ordered Mg$_{0.2}$Zn$_{0.8}$Zr(110) surface (P4/mmm), 9.4 Å film / HSE06 (remark: doubtful: it includes the strain energy of another functional's geometry) / surface energy γ 1.72 J/m2
La5AgPb3 (P63/mcm) / GAM / density of states within about 0.4 eV of the Fermi energy 1.398 states/eV per atom